Simulation summary

Ca3Y2ScSe6 (C2/m); DFT-r2SCAN; shortest Sc–Se bond length 2.81 Å; shortest Y–Se bond length 2.86 Å; shortest Ca–Se bond length 2.90 Å
Sc6Co5Al (Immm); DFT-r2SCAN; shortest Sc–Co bond length 2.71 Å; shortest Sc–Al bond length 2.85 Å
ScNiIr2B (P4/mmm, #123); DFT-r2SCAN; shortest Ni–B bond length 1.95 Å; shortest Ir–B bond length 2.06 Å; shortest Sc–Ir bond length 2.84 Å
CaNiIrGa2 (I-4m2, #119); DFT-r2SCAN; shortest Ir–Ga bond length 2.42 Å; shortest Ni–Ga bond length 2.42 Å; shortest Ca–Ga bond length 3.15 Å
Zr2Pt2Zn15 (R-3m, #166); DFT-r2SCAN; distance between nearest zinc atoms 2.47 Å; shortest Pt–Zn bond length 2.61 Å; shortest Zr–Pt bond length 2.86 Å
Sr2Zn2Ge (C2/m, #12); DFT-r2SCAN; distance between nearest zinc atoms 2.54 Å; shortest Zn–Ge bond length 2.56 Å; shortest Sr–Zn bond length 3.22 Å; shortest Sr–Ge bond length 3.25 Å
PtBe (Pm-3m, #221); DFT-r2SCAN; shortest Pt–Be bond length 2.45 Å
LaY2N3 (C2/m, #12); DFT-r2SCAN; shortest Y–N bond length 2.44 Å; shortest La–N bond length 2.58 Å